Simulation summary

According to r²SCAN+rVV10, a (130)-oriented surface of SrCaZnSbAs [Cmc2₁] (Ca termination above Zn) has a surface energy per unit area of 0.74 J/m^2.
According to r2SCAN meta-GGA, the (111) surface of elpasolite Rb2NaYF6 [Fm-3m] (ending in half a plane of Na over RbF3) has a surface energy per unit area of 0.46 J/m^2.
According to r2SCAN meta-GGA, a (101̄)-oriented surface of Ba₈RhPtAu₂ intermetallic [P2/m] (2 Ba termination above 2 Ba and RhPtAu₂) has a surface energy per unit area of 0.37 J/m^2.
At the r2SCAN meta-GGA level, the (10-11) surface of Ti2ZnN [P63/mmc] (ending in half a plane of N over Zn) shows a surface energy per unit area of 1.94 J/m^2.
According to r2SCAN meta-GGA, the (001) surface of CaZn2(PO4)2 [P-1] (ending in O over Zn) has a surface energy per unit area of 0.50 J/m^2.
At the r2SCAN meta-GGA level, the (010) surface of GdRhIn2 [Cmcm] (ending in Gd over 2 In) shows a surface energy per unit area of 1.01 J/m^2.
At the r2SCAN meta-GGA level, a (121)-oriented surface of samarium nickelate [Pnma] (4 O termination above O) shows a surface energy per unit area of 1.41 J/m^2.
According to r2SCAN meta-GGA, a (102)-oriented surface of CuTaS₃ (copper tantalum sulfide) [Pnma] (S termination above S) has a surface energy per unit area of 0.29 J/m^2.
According to r2SCAN meta-GGA, a (230)-oriented surface of Mg₂InPN₄ [Pmn2₁] (MgIn (out of Mg₄In₂P₂N₄) termination above N, N, Mg₃InP₂N₄ (out of Mg₄In₂P₂N₄) and N) has a surface energy per unit area of 1.61 J/m^2.
According to r2SCAN meta-GGA, a (101̄0)-oriented surface of Y₁₀RhAl₃ intermetallic [P6₃/mmc] (a half layer of Y termination above Y) has a surface energy per unit area of 1.12 J/m^2.
At the r2SCAN meta-GGA level, the (10-1) surface of Rb4CuSi2O7 [P-1] (ending in Rb over Rb and 2 O) shows a surface energy per unit area of 0.35 J/m^2.
At the r²SCAN+rVV10 level, a (111̄)-oriented surface of VPS₄ [C2/m] (S termination above S, P and V) shows a surface energy per unit area of 0.36 J/m^2.